compound	symmetry	case	theory	result
AlLaBa3GeO8	Pc	temperature: 300	Boltzmann equation in PET-MAD, on a structure that the potential relaxed and DFT didn't	relative coherence contribution to the lattice thermal conductivity at 300 K (BTE, machine-learned potential) 33.19 %; four-phonon scattering fraction for heat-carrying phonons at 300 K (BTE, MLIP) 8.5 %; phonon mean free path at 50% cumulative lattice thermal conductivity at 300 K (BTE, machine-learning potential) 10.8 nm; BTE-calculated a-axis lattice thermal conductivity κL at T = 300 K using a machine learning potential (MLP) 1.20 W/m-K; phononic thermal conductivity κph parallel to the crystallographic b axis at 300 K from the BTE with a machine learning potential (MLP) 1.39 W/m-K; κL along c at 300 K (MLIP-BTE) 1.14 W/m-K
V4O9	P-6c2	temperature: 300	Boltzmann equation in PET-OMat, on a structure that the potential relaxed and DFT didn't	relative coherence contribution to the lattice thermal conductivity at 300 K (BTE, machine-learned potential) 32.87 %; four-phonon scattering fraction for heat-carrying phonons at 300 K (BTE, MLIP) 24.0 %; phonon mean free path at 50% cumulative lattice thermal conductivity at 300 K (BTE, machine-learning potential) 5.2 nm; BTE-calculated a-axis lattice thermal conductivity κL at T = 300 K using a machine learning potential (MLP) 1.04 W/m-K; phononic thermal conductivity κph parallel to the crystallographic b axis at 300 K from the BTE with a machine learning potential (MLP) 1.04 W/m-K; κL along c at 300 K (MLIP-BTE) 2.20 W/m-K
FeSbO4	I41md	temperature: 300	Boltzmann equation in PET-OMat, on a structure that the potential relaxed and DFT didn't	relative coherence contribution to the lattice thermal conductivity at 300 K (BTE, machine-learned potential) 3.06 %; four-phonon scattering fraction for heat-carrying phonons at 300 K (BTE, MLIP) 3.3 %; phonon mean free path at 50% cumulative lattice thermal conductivity at 300 K (BTE, machine-learning potential) 62.9 nm; BTE-calculated a-axis lattice thermal conductivity κL at T = 300 K using a machine learning potential (MLP) 17.60 W/m-K; phononic thermal conductivity κph parallel to the crystallographic b axis at 300 K from the BTE with a machine learning potential (MLP) 17.60 W/m-K; κL along c at 300 K (MLIP-BTE) 25.02 W/m-K
Be2B2O5	Cc	temperature: 300	Boltzmann equation in PET-MAD, on a structure that the potential relaxed and DFT didn't	relative coherence contribution to the lattice thermal conductivity at 300 K (BTE, machine-learned potential) 0.67 %; four-phonon scattering fraction for heat-carrying phonons at 300 K (BTE, MLIP) 1.5 %; phonon mean free path at 50% cumulative lattice thermal conductivity at 300 K (BTE, machine-learning potential) 110.2 nm; BTE-calculated a-axis lattice thermal conductivity κL at T = 300 K using a machine learning potential (MLP) 79.42 W/m-K; phononic thermal conductivity κph parallel to the crystallographic b axis at 300 K from the BTE with a machine learning potential (MLP) 70.94 W/m-K; κL along c at 300 K (MLIP-BTE) 85.58 W/m-K
HfGa5La3O14	P321	temperature: 300	Boltzmann equation in PET-MAD, on a structure that the potential relaxed and DFT didn't	relative coherence contribution to the lattice thermal conductivity at 300 K (BTE, machine-learned potential) 34.94 %; four-phonon scattering fraction for heat-carrying phonons at 300 K (BTE, MLIP) 12.2 %; phonon mean free path at 50% cumulative lattice thermal conductivity at 300 K (BTE, machine-learning potential) 7.3 nm; BTE-calculated a-axis lattice thermal conductivity κL at T = 300 K using a machine learning potential (MLP) 1.24 W/m-K; phononic thermal conductivity κph parallel to the crystallographic b axis at 300 K from the BTE with a machine learning potential (MLP) 1.24 W/m-K; κL along c at 300 K (MLIP-BTE) 1.65 W/m-K
Cu2BaO2	I41/amd	temperature: 300, grain: 50	Boltzmann equation in PET-MAD, on a structure that the potential relaxed and DFT didn't	relative coherence contribution to the lattice thermal conductivity at 300 K (BTE, machine-learned potential) 12.82 %; four-phonon scattering fraction for heat-carrying phonons at 300 K (BTE, MLIP) 14.7 %; phonon mean free path at 50% cumulative lattice thermal conductivity at 300 K (BTE, machine-learning potential) 8.6 nm; BTE-calculated a-axis lattice thermal conductivity κL at T = 300 K using a machine learning potential (MLP) 2.80 W/m-K; phononic thermal conductivity κph parallel to the crystallographic b axis at 300 K from the BTE with a machine learning potential (MLP) 2.80 W/m-K; κL along c at 300 K (MLIP-BTE) 1.84 W/m-K
CdNaSb	Pbca	temperature: 300	Boltzmann equation in PET-MAD, on a structure that the potential relaxed and DFT didn't	relative coherence contribution to the lattice thermal conductivity at 300 K (BTE, machine-learned potential) 19.00 %; four-phonon scattering fraction for heat-carrying phonons at 300 K (BTE, MLIP) 9.0 %; phonon mean free path at 50% cumulative lattice thermal conductivity at 300 K (BTE, machine-learning potential) 23.5 nm; BTE-calculated a-axis lattice thermal conductivity κL at T = 300 K using a machine learning potential (MLP) 0.97 W/m-K; phononic thermal conductivity κph parallel to the crystallographic b axis at 300 K from the BTE with a machine learning potential (MLP) 0.87 W/m-K; κL along c at 300 K (MLIP-BTE) 0.85 W/m-K
CuTiON	R3m	temperature: 300	Boltzmann equation in PET-MAD, on a structure that the potential relaxed and DFT didn't	relative coherence contribution to the lattice thermal conductivity at 300 K (BTE, machine-learned potential) 2.82 %; four-phonon scattering fraction for heat-carrying phonons at 300 K (BTE, MLIP) 21.7 %; phonon mean free path at 50% cumulative lattice thermal conductivity at 300 K (BTE, machine-learning potential) 17.0 nm; BTE-calculated a-axis lattice thermal conductivity κL at T = 300 K using a machine learning potential (MLP) 6.24 W/m-K; phononic thermal conductivity κph parallel to the crystallographic b axis at 300 K from the BTE with a machine learning potential (MLP) 6.24 W/m-K; κL along c at 300 K (MLIP-BTE) 11.03 W/m-K
PdMgO2	P42/mmc	temperature: 300, grain: 20	Boltzmann equation in PET-MAD, on a structure that the potential relaxed and DFT didn't	relative coherence contribution to the lattice thermal conductivity at 300 K (BTE, machine-learned potential) 0.53 %; four-phonon scattering fraction for heat-carrying phonons at 300 K (BTE, MLIP) 7.1 %; phonon mean free path at 50% cumulative lattice thermal conductivity at 300 K (BTE, machine-learning potential) 74.3 nm; BTE-calculated a-axis lattice thermal conductivity κL at T = 300 K using a machine learning potential (MLP) 60.69 W/m-K; phononic thermal conductivity κph parallel to the crystallographic b axis at 300 K from the BTE with a machine learning potential (MLP) 60.69 W/m-K; κL along c at 300 K (MLIP-BTE) 27.62 W/m-K
Sr2Al3O6Te	I4/mmm	temperature: 300	Boltzmann equation in PET-MAD, on a structure that the potential relaxed and DFT didn't	relative coherence contribution to the lattice thermal conductivity at 300 K (BTE, machine-learned potential) 27.48 %; four-phonon scattering fraction for heat-carrying phonons at 300 K (BTE, MLIP) 10.8 %; phonon mean free path at 50% cumulative lattice thermal conductivity at 300 K (BTE, machine-learning potential) 2.7 nm; BTE-calculated a-axis lattice thermal conductivity κL at T = 300 K using a machine learning potential (MLP) 2.30 W/m-K; phononic thermal conductivity κph parallel to the crystallographic b axis at 300 K from the BTE with a machine learning potential (MLP) 2.30 W/m-K; κL along c at 300 K (MLIP-BTE) 2.48 W/m-K
ordered Mg0.5Zn0.5Se	P-4m2	temperature: 300	Boltzmann equation in PET-MAD, on a structure that the potential relaxed and DFT didn't	relative coherence contribution to the lattice thermal conductivity at 300 K (BTE, machine-learned potential) 0.28 %; four-phonon scattering fraction for heat-carrying phonons at 300 K (BTE, MLIP) 15.5 %; phonon mean free path at 50% cumulative lattice thermal conductivity at 300 K (BTE, machine-learning potential) 118.5 nm; BTE-calculated a-axis lattice thermal conductivity κL at T = 300 K using a machine learning potential (MLP) 17.99 W/m-K; phononic thermal conductivity κph parallel to the crystallographic b axis at 300 K from the BTE with a machine learning potential (MLP) 17.99 W/m-K; κL along c at 300 K (MLIP-BTE) 15.87 W/m-K
La4O4S3	Amm2	temperature: 300	Boltzmann equation in PET-MAD, on a structure that the potential relaxed and DFT didn't	relative coherence contribution to the lattice thermal conductivity at 300 K (BTE, machine-learned potential) 3.80 %; four-phonon scattering fraction for heat-carrying phonons at 300 K (BTE, MLIP) 6.6 %; phonon mean free path at 50% cumulative lattice thermal conductivity at 300 K (BTE, machine-learning potential) 32.6 nm